We ran RPBE on rescaled r2SCAN geometries on a single N atom inserted into amorphous Ta₃₆Si₁₄N₅₀ (in one cell, at the highest saddle of the easiest endless path, with nearby atoms Si 2.03, Ta 2.09, Ta 2.09, Si 2.19, Si 2.20, Ta 2.51 Å away, without zero-point energy) (remark: not checked against measurements; exchange with the host's own atoms wasn't searched, and may be easier; for H in metallic glasses such barriers are mostly above the measured ones; a learned potential made the glass) and found that its per-atom permeation barrier relative to gaseous N₂ is 1.43 eV and its activation energy of the diffusion coefficient is 2.58 eV.

We ran r²SCAN on an extra F atom in amorphous Ta4N5 (mean over cells, without zero-point energy) (remark: not checked against measurements; an unconverged hop may be higher; for H in metallic glasses such barriers are mostly above the measured ones; a learned potential made the glass) and found that its per-atom permeation barrier relative to gaseous F₂ is -1.36 eV.